Computed values

CuAuIn4 (P4/mmm) by DFT-PBEsol (remark: doubtful) → energy of mixing from AuIn2 and CuIn2 in the Fm-3m structure -2.148 meV/atom